Relaxed structures from a DFT study of the ligand transfer F* + SiHCl(CH3)2 → Cl* + SiHF(CH3)2, which hands Cl to a top Ga atom (originally bonded to 6 F) on GaF3(01-12) at its sixfold site

They can include metastable forms and reference structures, such as a clean host or a free molecule. Learned potentials proposed many of the starting structures, and made any amorphous part.

A slab (C2ClF144Ga48H7Si), relaxed in r2SCAN+rVV10 with the first 56 atoms held:
203
Lattice="14.2072 0 0 0.9766 14.1736 0 0 0 27.5" pbc="T T F"
F 6.819 0.623 6
F 13.922 0.623 6
F 3.511 4.167 6.001
F 10.614 4.166 6
F 7.306 7.71 6
F 14.411 7.71 6
F 3.999 11.253 6
F 11.103 11.253 6
F 2.131 0.551 7.268
F 9.235 0.551 7.268
F 4.355 1.89 7.332
F 11.459 1.89 7.331
F 5.927 4.095 7.269
F 13.031 4.095 7.268
F 1.047 5.433 7.332
F 8.151 5.433 7.331
F 2.62 7.638 7.269
F 9.723 7.638 7.268
F 4.843 8.977 7.332
F 11.947 8.977 7.331
F 6.415 11.182 7.269
F 13.519 11.181 7.269
F 1.536 12.52 7.332
F 8.639 12.52 7.331
Ga 0.254 0.226 7.605
Ga 7.357 0.226 7.605
Ga 4.05 3.77 7.606
Ga 11.153 3.77 7.605
Ga 0.742 7.313 7.606
Ga 7.846 7.313 7.605
Ga 4.538 10.857 7.605
Ga 11.642 10.857 7.605
Ga 3.792 0.278 8.02
Ga 10.896 0.278 8.02
Ga 0.484 3.821 8.02
Ga 7.588 3.821 8.02
Ga 4.28 7.365 8.02
Ga 11.384 7.365 8.02
Ga 0.973 10.908 8.02
Ga 8.076 10.908 8.02
F 7.137 2.047 8.249
F 14.241 2.047 8.249
F 2.252 3.317 8.225
F 9.355 3.317 8.225
F 3.829 5.591 8.25
F 10.933 5.591 8.249
F 6.048 6.86 8.226
F 13.151 6.86 8.225
F 7.626 9.134 8.249
F 14.729 9.134 8.25
F 2.74 10.403 8.225
F 9.844 10.403 8.225
F 4.318 12.678 8.249
F 11.421 12.678 8.249
F 6.536 13.947 8.225
F 13.639 13.947 8.225
F 4.575 3.442 9.463
F 11.674 3.445 9.463
F 1.237 7.017 9.501
F 8.374 6.99 9.462
F 5.063 10.534 9.464
F 12.162 10.535 9.466
F 1.752 14.071 9.462
F 8.855 14.078 9.466
F 3.419 0.877 9.711
F 10.52 0.879 9.71
F 7.217 4.423 9.71
F 14.316 4.418 9.708
F 3.914 7.972 9.707
F 11.027 7.971 9.711
F 7.703 11.512 9.709
F 14.804 11.498 9.713
F 6.267 7.977 10.846
F 5.769 0.885 10.861
F 12.871 0.885 10.857
F 1.014 2.232 10.859
F 8.118 2.244 10.876
F 2.465 4.418 10.854
F 9.566 4.43 10.86
F 4.829 5.778 10.86
F 11.914 5.787 10.871
F 13.375 7.983 10.929
F 1.502 9.319 10.926
F 8.609 9.334 10.871
F 2.95 11.512 10.852
F 10.051 11.521 10.857
F 5.298 12.872 10.875
F 12.399 12.875 10.874
Ga 0.468 0.462 11.213
Ga 7.573 0.469 11.218
Ga 4.269 4.01 11.213
Ga 11.372 4.012 11.214
Ga 8.066 7.556 11.213
Ga 4.751 11.094 11.215
Ga 11.855 11.098 11.218
Ga 0.969 7.543 11.302
Ga 4.025 0.471 11.479
Ga 11.129 0.474 11.479
Ga 0.72 4.003 11.471
Ga 7.823 4.018 11.479
Ga 4.526 7.553 11.467
Ga 11.622 7.563 11.481
Ga 1.205 11.099 11.48
Ga 8.31 11.105 11.478
F 2.216 0.051 11.828
F 9.32 0.055 11.83
F 3.738 2.299 11.838
F 10.834 2.302 11.838
F 6.017 3.594 11.829
F 13.115 3.583 11.82
F 0.418 5.815 11.847
F 7.532 5.847 11.838
F 2.738 7.097 11.813
F 9.81 7.141 11.822
F 4.232 9.382 11.838
F 11.315 9.393 11.84
F 6.502 10.686 11.827
F 13.6 10.69 11.836
F 0.911 12.931 11.832
F 8.017 12.934 11.841
F 0.096 1.098 12.983
F 7.205 1.105 12.99
F 3.903 4.643 12.983
F 10.999 4.646 12.983
F 7.703 8.197 12.983
F 4.384 11.736 12.983
F 11.476 11.745 12.983
F 0.686 8.104 13.101
F 4.565 0.131 13.236
F 11.664 0.134 13.237
F 1.261 3.616 13.216
F 8.357 3.677 13.237
F 5.103 7.206 13.209
F 12.131 7.21 13.235
F 1.763 10.797 13.228
F 8.846 10.767 13.236
F 2.479 1.03 14.445
F 13.378 4.553 14.438
F 1.567 5.916 14.401
F 3.022 8.134 14.388
F 13.855 11.692 14.439
F 9.579 1.025 14.46
F 4.861 2.439 14.477
F 11.957 2.438 14.477
F 6.273 4.567 14.465
F 8.655 5.983 14.472
F 10.069 8.114 14.47
F 5.365 9.537 14.465
F 12.436 9.539 14.475
F 6.761 11.666 14.453
F 2.044 13.08 14.486
F 9.137 13.074 14.485
Ga 0.675 0.703 14.671
Ga 7.776 0.698 14.679
Ga 4.47 4.238 14.675
Ga 11.576 4.24 14.67
Ga 8.268 7.781 14.672
Ga 4.957 11.328 14.67
Ga 12.059 11.335 14.667
Ga 1.25 7.718 14.874
Ga 4.776 7.766 15.048
Ga 4.277 0.679 15.091
Ga 11.382 0.678 15.096
Ga 0.985 4.213 15.053
Ga 8.078 4.222 15.095
Ga 11.877 7.763 15.082
Ga 1.45 11.318 15.073
Ga 8.559 11.308 15.094
F 13.688 7.298 15.339
F 6.132 0.247 15.376
F 13.239 0.248 15.371
F 0.521 2.371 15.437
F 7.621 2.372 15.44
F 2.836 3.771 15.378
F 9.931 3.781 15.366
F 4.305 5.921 15.414
F 11.41 5.905 15.442
F 6.626 7.327 15.363
F 0.957 9.512 15.379
F 8.106 9.456 15.432
F 3.317 10.877 15.379
F 10.415 10.883 15.373
F 4.799 13.001 15.434
F 11.898 13.004 15.441
H 1.737 7.402 16.512
F 3.916 1.233 16.701
F 11.035 1.239 16.707
F 0.617 4.772 16.669
F 7.735 4.789 16.705
F 4.448 8.324 16.673
F 11.536 8.328 16.702
F 1.104 11.87 16.696
F 8.2 11.858 16.706
Si 1.612 7.535 18.091
H 13.389 7.863 18.102
H 1.513 9.987 18.081
H 13.808 6.138 18.201
H 3.191 9.409 18.207
C 14.083 7.137 18.531
C 2.166 9.231 18.524
Cl 2.927 6.099 18.673
H 13.996 7.188 19.621
H 2.11 9.332 19.612

A slab (C2ClF144Ga48H7Si), relaxed in r2SCAN+rVV10 with the first 56 atoms held:
203
Lattice="14.2072 0 0 0.9766 14.1736 0 0 0 27.5" pbc="T T F"
F 6.819 0.623 6
F 13.922 0.623 6
F 3.511 4.167 6.001
F 10.614 4.166 6
F 7.306 7.71 6
F 14.411 7.71 6
F 3.999 11.253 6
F 11.103 11.253 6
F 2.131 0.551 7.268
F 9.235 0.551 7.268
F 4.355 1.89 7.332
F 11.459 1.89 7.331
F 5.927 4.095 7.269
F 13.031 4.095 7.268
F 1.047 5.433 7.332
F 8.151 5.433 7.331
F 2.62 7.638 7.269
F 9.723 7.638 7.268
F 4.843 8.977 7.332
F 11.947 8.977 7.331
F 6.415 11.182 7.269
F 13.519 11.181 7.269
F 1.536 12.52 7.332
F 8.639 12.52 7.331
Ga 0.254 0.226 7.605
Ga 7.357 0.226 7.605
Ga 4.05 3.77 7.606
Ga 11.153 3.77 7.605
Ga 0.742 7.313 7.606
Ga 7.846 7.313 7.605
Ga 4.538 10.857 7.605
Ga 11.642 10.857 7.605
Ga 3.792 0.278 8.02
Ga 10.896 0.278 8.02
Ga 0.484 3.821 8.02
Ga 7.588 3.821 8.02
Ga 4.28 7.365 8.02
Ga 11.384 7.365 8.02
Ga 0.973 10.908 8.02
Ga 8.076 10.908 8.02
F 7.137 2.047 8.249
F 14.241 2.047 8.249
F 2.252 3.317 8.225
F 9.355 3.317 8.225
F 3.829 5.591 8.25
F 10.933 5.591 8.249
F 6.048 6.86 8.226
F 13.151 6.86 8.225
F 7.626 9.134 8.249
F 14.729 9.134 8.25
F 2.74 10.403 8.225
F 9.844 10.403 8.225
F 4.318 12.678 8.249
F 11.421 12.678 8.249
F 6.536 13.947 8.225
F 13.639 13.947 8.225
F 4.571 3.445 9.464
F 11.681 3.44 9.46
F 1.27 6.99 9.463
F 8.341 7.017 9.5
F 5.058 10.536 9.467
F 12.166 10.534 9.465
F 1.752 14.078 9.466
F 8.855 14.072 9.462
F 3.416 0.879 9.71
F 10.523 0.877 9.711
F 7.209 4.418 9.707
F 14.321 4.423 9.711
F 3.922 7.972 9.711
F 11.018 7.971 9.707
F 7.704 11.497 9.714
F 14.806 11.511 9.71
F 9.569 4.418 10.85
F 13.369 7.975 10.847
F 5.767 0.888 10.857
F 12.873 0.885 10.861
F 1.014 2.244 10.875
F 8.117 2.234 10.857
F 2.464 4.43 10.861
F 4.81 5.787 10.87
F 11.933 5.778 10.859
F 6.271 7.983 10.926
F 1.505 9.333 10.872
F 8.607 9.319 10.926
F 2.947 11.521 10.857
F 10.054 11.512 10.856
F 5.295 12.876 10.873
F 12.401 12.871 10.876
Ga 0.469 0.468 11.218
Ga 7.571 0.463 11.213
Ga 4.269 4.012 11.215
Ga 11.373 4.009 11.208
Ga 0.961 7.555 11.213
Ga 4.751 11.099 11.219
Ga 11.855 11.093 11.218
Ga 8.072 7.544 11.301
Ga 4.026 0.475 11.479
Ga 11.129 0.47 11.479
Ga 0.721 4.018 11.479
Ga 7.824 4.004 11.467
Ga 4.518 7.563 11.479
Ga 11.628 7.553 11.469
Ga 1.206 11.105 11.479
Ga 8.309 11.099 11.484
F 2.216 0.056 11.83
F 9.32 0.053 11.828
F 3.73 2.303 11.838
F 10.842 2.299 11.837
F 6.013 3.587 11.826
F 13.12 3.594 11.827
F 0.429 5.846 11.84
F 7.522 5.816 11.845
F 2.706 7.14 11.821
F 9.84 7.097 11.813
F 4.21 9.393 11.84
F 11.336 9.38 11.842
F 6.495 10.689 11.834
F 13.606 10.684 11.827
F 0.913 12.933 11.841
F 8.011 12.933 11.829
F 0.102 1.106 12.989
F 7.203 1.105 12.982
F 3.902 4.648 12.987
F 11.003 4.645 12.976
F 0.596 8.195 12.983
F 4.37 11.744 12.984
F 11.493 11.732 12.989
F 7.786 8.103 13.099
F 4.561 0.134 13.236
F 11.669 0.128 13.236
F 8.362 3.618 13.215
F 1.261 3.676 13.236
F 5.028 7.208 13.233
F 12.201 7.205 13.214
F 1.739 10.764 13.238
F 8.866 10.797 13.229
F 13.384 4.571 14.447
F 8.664 5.917 14.398
F 10.122 8.13 14.394
F 6.749 11.692 14.43
F 2.476 1.024 14.462
F 9.587 1.034 14.451
F 4.85 2.44 14.469
F 11.979 2.434 14.463
F 6.278 4.55 14.485
F 1.554 5.983 14.48
F 2.962 8.116 14.456
F 5.328 9.539 14.475
F 12.463 9.534 14.493
F 13.86 11.661 14.459
F 2.033 13.072 14.479
F 9.152 13.083 14.456
Ga 0.674 0.696 14.677
Ga 7.783 0.698 14.669
Ga 4.468 4.238 14.675
Ga 11.584 4.23 14.659
Ga 1.163 7.782 14.672
Ga 4.957 11.337 14.668
Ga 12.056 11.33 14.681
Ga 8.346 7.725 14.873
Ga 4.281 0.678 15.095
Ga 11.385 0.679 15.091
Ga 0.974 4.22 15.093
Ga 8.1 4.211 15.051
Ga 4.767 7.766 15.078
Ga 11.875 7.762 15.054
Ga 1.455 11.307 15.095
Ga 8.552 11.322 15.081
F 6.577 7.296 15.338
F 13.239 0.243 15.376
F 6.138 0.254 15.367
F 0.515 2.37 15.436
F 7.632 2.372 15.437
F 2.825 3.78 15.374
F 9.952 3.761 15.367
F 4.299 5.905 15.441
F 11.413 5.903 15.419
F 13.728 7.324 15.363
F 1.004 9.454 15.437
F 8.05 9.518 15.368
F 3.312 10.885 15.372
F 10.416 10.879 15.382
F 4.795 13.007 15.441
F 11.902 13.007 15.439
H 8.828 7.381 16.504
F 3.939 1.252 16.703
F 11.038 1.254 16.698
F 0.611 4.779 16.702
F 7.803 4.775 16.688
F 4.412 8.32 16.698
F 11.54 8.263 16.695
F 1.099 11.863 16.706
F 8.207 11.941 16.674
Si 8.7 7.425 18.084
H 6.269 7.836 18.058
H 6.646 6.108 18.233
H 9.726 5.224 18.257
H 10.961 6.518 18.299
C 6.943 7.116 18.521
Cl 9.185 9.353 18.514
C 9.97 6.217 18.636
H 6.849 7.22 19.606
H 9.968 6.182 19.729

A slab (C2ClF144Ga48H7Si), relaxed in r2SCAN+rVV10 with the first 56 atoms held:
203
Lattice="14.2072 0 0 0.9766 14.1736 0 0 0 27.5" pbc="T T F"
F 6.819 0.623 6
F 13.922 0.623 6
F 3.511 4.167 6.001
F 10.614 4.166 6
F 7.306 7.71 6
F 14.411 7.71 6
F 3.999 11.253 6
F 11.103 11.253 6
F 2.131 0.551 7.268
F 9.235 0.551 7.268
F 4.355 1.89 7.332
F 11.459 1.89 7.331
F 5.927 4.095 7.269
F 13.031 4.095 7.268
F 1.047 5.433 7.332
F 8.151 5.433 7.331
F 2.62 7.638 7.269
F 9.723 7.638 7.268
F 4.843 8.977 7.332
F 11.947 8.977 7.331
F 6.415 11.182 7.269
F 13.519 11.181 7.269
F 1.536 12.52 7.332
F 8.639 12.52 7.331
Ga 0.254 0.226 7.605
Ga 7.357 0.226 7.605
Ga 4.05 3.77 7.606
Ga 11.153 3.77 7.605
Ga 0.742 7.313 7.606
Ga 7.846 7.313 7.605
Ga 4.538 10.857 7.605
Ga 11.642 10.857 7.605
Ga 3.792 0.278 8.02
Ga 10.896 0.278 8.02
Ga 0.484 3.821 8.02
Ga 7.588 3.821 8.02
Ga 4.28 7.365 8.02
Ga 11.384 7.365 8.02
Ga 0.973 10.908 8.02
Ga 8.076 10.908 8.02
F 7.137 2.047 8.249
F 14.241 2.047 8.249
F 2.252 3.317 8.225
F 9.355 3.317 8.225
F 3.829 5.591 8.25
F 10.933 5.591 8.249
F 6.048 6.86 8.226
F 13.151 6.86 8.225
F 7.626 9.134 8.249
F 14.729 9.134 8.25
F 2.74 10.403 8.225
F 9.844 10.403 8.225
F 4.318 12.678 8.249
F 11.421 12.678 8.249
F 6.536 13.947 8.225
F 13.639 13.947 8.225
F 4.572 3.441 9.461
F 11.674 3.448 9.466
F 1.263 6.987 9.462
F 8.368 6.988 9.465
F 12.171 10.532 9.46
F 5.032 10.561 9.504
F 1.751 14.078 9.467
F 8.861 14.078 9.462
F 3.413 0.868 9.711
F 10.524 0.882 9.709
F 7.214 4.423 9.71
F 14.314 4.421 9.71
F 3.908 7.958 9.711
F 11.01 7.966 9.71
F 7.71 11.511 9.708
F 14.825 11.516 9.711
F 5.769 0.885 10.842
F 10.062 11.519 10.845
F 12.871 0.889 10.86
F 1.01 2.243 10.875
F 8.118 2.245 10.871
F 2.457 4.428 10.854
F 9.565 4.43 10.861
F 4.812 5.776 10.864
F 11.912 5.787 10.875
F 6.26 7.962 10.861
F 13.36 7.97 10.855
F 1.504 9.328 10.869
F 8.625 9.321 10.866
F 2.965 11.524 10.932
F 5.296 12.861 10.93
F 12.406 12.877 10.868
Ga 0.468 0.466 11.219
Ga 7.57 0.466 11.213
Ga 4.263 4.006 11.21
Ga 11.367 4.011 11.218
Ga 0.959 7.553 11.212
Ga 8.064 7.555 11.218
Ga 11.861 11.1 11.208
Ga 4.767 11.083 11.308
Ga 4.026 0.471 11.475
Ga 11.129 0.474 11.479
Ga 0.716 4.016 11.478
Ga 7.821 4.016 11.479
Ga 4.516 7.545 11.479
Ga 11.618 7.562 11.477
Ga 1.212 11.103 11.479
Ga 8.322 11.098 11.471
F 2.213 0.06 11.837
F 9.321 0.057 11.825
F 3.727 2.304 11.828
F 10.836 2.303 11.842
F 6.012 3.594 11.826
F 13.114 3.598 11.83
F 0.421 5.843 11.837
F 7.533 5.844 11.841
F 2.702 7.122 11.818
F 9.811 7.138 11.831
F 11.33 9.39 11.837
F 6.535 10.641 11.818
F 13.607 10.681 11.815
F 0.907 12.934 11.844
F 8.023 12.928 11.831
F 4.214 9.355 11.852
F 0.088 1.109 12.986
F 7.209 1.116 12.978
F 3.887 4.64 12.979
F 11.001 4.648 12.991
F 0.581 8.186 12.978
F 7.695 8.19 12.993
F 11.498 11.741 12.974
F 4.489 11.622 13.11
F 11.663 0.137 13.239
F 4.595 0.186 13.216
F 1.247 3.672 13.237
F 8.365 3.682 13.235
F 5.058 7.17 13.229
F 12.149 7.217 13.235
F 8.885 10.747 13.216
F 1.727 10.75 13.233
F 2.466 1.076 14.433
F 6.272 4.576 14.433
F 2.958 8.097 14.412
F 6.818 11.656 14.448
F 13.868 11.667 14.421
F 9.162 13.081 14.404
F 9.581 1.034 14.468
F 4.872 2.448 14.493
F 11.948 2.442 14.498
F 13.372 4.564 14.467
F 1.549 5.974 14.471
F 8.638 5.994 14.495
F 10.065 8.11 14.472
F 5.342 9.463 14.463
F 12.474 9.52 14.466
F 2.022 13.082 14.509
Ga 0.675 0.709 14.669
Ga 7.776 0.691 14.665
Ga 4.47 4.239 14.664
Ga 11.567 4.241 14.681
Ga 1.162 7.773 14.662
Ga 8.256 7.797 14.687
Ga 12.076 11.319 14.657
Ga 5.033 11.267 14.904
Ga 4.273 0.691 15.067
Ga 11.378 0.67 15.101
Ga 0.971 4.218 15.096
Ga 8.064 4.223 15.09
Ga 4.755 7.748 15.075
Ga 11.874 7.765 15.09
Ga 1.445 11.301 15.074
Ga 8.597 11.328 15.061
F 10.443 10.842 15.335
F 4.724 13.07 15.294
F 6.137 0.235 15.367
F 13.237 0.254 15.375
F 0.507 2.374 15.449
F 7.613 2.369 15.423
F 2.827 3.778 15.365
F 9.92 3.798 15.38
F 4.312 5.896 15.434
F 11.413 5.915 15.441
F 6.619 7.344 15.404
F 13.726 7.31 15.359
F 0.995 9.435 15.437
F 8.116 9.478 15.445
F 3.255 10.846 15.355
F 11.91 12.987 15.43
F 3.931 1.2 16.704
F 11.026 1.208 16.719
F 0.633 4.787 16.707
F 7.689 4.765 16.703
F 4.302 8.22 16.696
F 11.543 8.333 16.703
F 1.033 11.806 16.7
F 8.412 11.956 16.679
Cl 5.641 10.963 17.178
H 3.387 12.743 17.49
H 2.689 9.752 17.894
Si 4.005 11.754 18.388
C 2.942 10.309 18.795
H 2.013 10.662 19.251
H 5.544 13.345 19.443
H 3.445 9.631 19.485
C 4.9 12.539 19.797
H 5.507 11.816 20.345
H 4.173 12.967 20.492

A slab (C2ClF144Ga48H7Si), relaxed in r2SCAN+rVV10 with the first 56 atoms held:
203
Lattice="14.2072 0 0 0.9766 14.1736 0 0 0 27.5" pbc="T T F"
F 6.819 0.623 6
F 13.922 0.623 6
F 3.511 4.167 6.001
F 10.614 4.166 6
F 7.306 7.71 6
F 14.411 7.71 6
F 3.999 11.253 6
F 11.103 11.253 6
F 2.131 0.551 7.268
F 9.235 0.551 7.268
F 4.355 1.89 7.332
F 11.459 1.89 7.331
F 5.927 4.095 7.269
F 13.031 4.095 7.268
F 1.047 5.433 7.332
F 8.151 5.433 7.331
F 2.62 7.638 7.269
F 9.723 7.638 7.268
F 4.843 8.977 7.332
F 11.947 8.977 7.331
F 6.415 11.182 7.269
F 13.519 11.181 7.269
F 1.536 12.52 7.332
F 8.639 12.52 7.331
Ga 0.254 0.226 7.605
Ga 7.357 0.226 7.605
Ga 4.05 3.77 7.606
Ga 11.153 3.77 7.605
Ga 0.742 7.313 7.606
Ga 7.846 7.313 7.605
Ga 4.538 10.857 7.605
Ga 11.642 10.857 7.605
Ga 3.792 0.278 8.02
Ga 10.896 0.278 8.02
Ga 0.484 3.821 8.02
Ga 7.588 3.821 8.02
Ga 4.28 7.365 8.02
Ga 11.384 7.365 8.02
Ga 0.973 10.908 8.02
Ga 8.076 10.908 8.02
F 7.137 2.047 8.249
F 14.241 2.047 8.249
F 2.252 3.317 8.225
F 9.355 3.317 8.225
F 3.829 5.591 8.25
F 10.933 5.591 8.249
F 6.048 6.86 8.226
F 13.151 6.86 8.225
F 7.626 9.134 8.249
F 14.729 9.134 8.25
F 2.74 10.403 8.225
F 9.844 10.403 8.225
F 4.318 12.678 8.249
F 11.421 12.678 8.249
F 6.536 13.947 8.225
F 13.639 13.947 8.225
F 4.571 3.446 9.464
F 11.679 3.442 9.463
F 1.269 6.99 9.463
F 8.345 7.012 9.493
F 5.059 10.535 9.465
F 12.166 10.534 9.464
F 1.752 14.078 9.466
F 8.856 14.071 9.462
F 3.416 0.878 9.71
F 10.522 0.878 9.711
F 7.213 4.416 9.709
F 14.32 4.423 9.71
F 3.927 7.962 9.717
F 11.018 7.97 9.708
F 7.701 11.501 9.712
F 14.804 11.513 9.709
F 5.767 0.884 10.857
F 12.873 0.886 10.86
F 1.015 2.245 10.875
F 8.118 2.233 10.862
F 2.463 4.429 10.859
F 9.569 4.419 10.855
F 4.813 5.787 10.881
F 11.931 5.779 10.863
F 6.269 7.981 10.922
F 13.369 7.976 10.85
F 1.504 9.334 10.87
F 8.607 9.321 10.912
F 2.947 11.522 10.856
F 10.053 11.512 10.852
F 5.296 12.875 10.872
F 12.401 12.872 10.875
Ga 0.469 0.469 11.217
Ga 7.572 0.462 11.212
Ga 4.269 4.012 11.215
Ga 11.373 4.01 11.213
Ga 0.963 7.556 11.214
Ga 4.751 11.098 11.216
Ga 11.854 11.094 11.214
Ga 8.071 7.544 11.284
Ga 4.025 0.473 11.479
Ga 11.129 0.472 11.479
Ga 0.72 4.019 11.479
Ga 7.824 4.004 11.473
Ga 4.52 7.561 11.497
Ga 11.629 7.554 11.472
Ga 1.205 11.106 11.475
Ga 8.309 11.098 11.479
F 2.216 0.055 11.83
F 9.321 0.051 11.827
F 3.731 2.301 11.837
F 10.842 2.3 11.84
F 6.013 3.583 11.823
F 13.12 3.595 11.829
F 0.429 5.847 11.839
F 7.524 5.819 11.843
F 2.705 7.14 11.826
F 9.837 7.103 11.814
F 4.21 9.395 11.84
F 11.333 9.383 11.839
F 6.497 10.687 11.833
F 13.604 10.687 11.826
F 0.912 12.935 11.839
F 8.016 12.929 11.833
F 0.101 1.108 12.988
F 7.2 1.095 12.982
F 3.895 4.642 12.984
F 11.006 4.647 12.983
F 0.598 8.196 12.984
F 4.376 11.746 12.981
F 11.484 11.737 12.984
F 7.776 8.122 13.075
F 4.558 0.13 13.237
F 11.672 0.131 13.236
F 8.365 3.623 13.22
F 1.256 3.677 13.237
F 12.197 7.208 13.218
F 1.738 10.767 13.233
F 8.866 10.789 13.228
F 5.026 7.224 13.255
F 9.584 1.025 14.441
F 6.276 4.55 14.446
F 8.654 5.923 14.403
F 10.118 8.126 14.398
F 6.754 11.681 14.433
F 13.859 11.666 14.449
F 2.475 1.022 14.465
F 4.855 2.433 14.473
F 11.966 2.441 14.478
F 13.38 4.57 14.46
F 1.553 5.984 14.476
F 2.968 8.114 14.46
F 5.328 9.536 14.477
F 12.46 9.536 14.471
F 2.026 13.076 14.479
F 9.149 13.073 14.486
Ga 0.671 0.701 14.677
Ga 7.781 0.695 14.669
Ga 4.473 4.232 14.669
Ga 11.577 4.241 14.671
Ga 1.166 7.783 14.672
Ga 4.957 11.336 14.665
Ga 12.057 11.329 14.67
Ga 8.34 7.724 14.83
Ga 4.281 0.675 15.096
Ga 11.38 0.68 15.09
Ga 0.976 4.223 15.094
Ga 8.086 4.213 15.062
Ga 4.768 7.772 15.134
Ga 11.875 7.767 15.063
Ga 1.448 11.312 15.089
Ga 8.553 11.308 15.075
F 6.595 7.3 15.339
F 6.137 0.241 15.368
F 13.235 0.25 15.378
F 0.515 2.373 15.438
F 7.628 2.362 15.432
F 2.828 3.777 15.366
F 9.942 3.779 15.375
F 4.306 5.898 15.433
F 11.416 5.919 15.429
F 13.729 7.329 15.363
F 1.003 9.459 15.431
F 8.072 9.494 15.381
F 3.304 10.896 15.356
F 10.419 10.875 15.383
F 4.801 13.002 15.444
F 11.903 13.001 15.435
F 8.92 7.324 16.65
F 3.938 1.239 16.708
F 11.017 1.234 16.7
F 7.726 4.729 16.693
F 0.628 4.785 16.704
F 11.575 8.328 16.694
F 1.093 11.859 16.703
F 8.196 11.866 16.692
Cl 4.347 8.417 17.141
H 10.179 9.691 18.128
H 8.425 9.919 18.242
Si 9.029 7.533 18.336
C 9.27 9.334 18.61
H 7.321 5.819 18.725
H 10.203 6.701 18.657
H 6.595 7.433 18.654
C 7.455 6.862 19.008
H 9.357 9.523 19.684
H 7.473 6.927 20.099
